DFT results

compound	symmetry	system	functional	remark	result
SnSiGe$_2$	P6$_3$mc	(0001)-plane biaxial strain: +1.6%	PBEsol	-	computed VBM–CBM gap 0.00 eV
Si$_3$GeN$_4$SeO	P1	(100)-plane biaxial strain: +1.5%	PBE	-	CBM effective mass 0.43 m₀
SnC	P6$_3$mc	-	HSE06@PBE	-	computed direct gap E$_g$,dir 1.581 eV
YMnBi2	I4/mmm	-	MACE-MPA-0 (machine-learned potential)	-	arithmetic mean of the Voigt and Reuss shear moduli 22.90 GPa; aggregate Young's modulus Y (VRH) 60.58 GPa; second-order elastic constant C$_{11}$ 86.26 GPa; second-order elastic constant C$_{12}$ 48.58 GPa; second-order elastic constant C$_{13}$ 41.08 GPa; second-order elastic constant C$_{33}$ 79.84 GPa
Sc$_2$H$_3$P$_3$O$_9$	P6$_3$/m	(0001)-plane biaxial strain: +3.6%	PBE	-	computed VBM–CBM gap 4.52 eV
ReMo$_3$Se$_8$	Imm2	-	r2SCAN+rVV10	doubtful: it includes the strain energy of another functional's geometry	formation energy per atom -0.59 eV atom⁻¹
Al$_4$PAs$_3$	Pm	cell parameters taken from Ga$_4$PAs$_3$	PBEsol	-	mean nearest-neighbour (NN) spacing 2.405 Å; ⟨d$_{NN}$⟩ (Al site, 4-fold coordination) 2.426 Å
Ba$_2$TiSnO$_6$	P4/mmm	under biaxial strain of +1% in the (001) plane, other dimensions fixed	CHGNet 0.3.0+D3(BJ) (machine-learned potential)	-	strain energy 3.009 meV per atom; ⟨σ$_∥$⟩ (tension positive) 3.422 GPa
AlYLu2O6	R32	-	MACE-MPA-0 (machine-learned potential)	-	V/N 13.6 Å³/atom
MgZrO$_3$	I4/mcm	-	LDA	-	CBM effective mass 0.33 m₀
TiPdSi$_2$	Pmc2$_1$	(001)-plane biaxial strain: -1.5%	PET-OMat-S (machine-learned potential)	-	strain energy 3.827 meV per atom; ⟨σ$_∥$⟩ (tension positive) -2.658 GPa
BiSbSe3	-	sheet	GLLB-SC	doubtful	hole effective mass (harmonic mean over directions) 0.570 m₀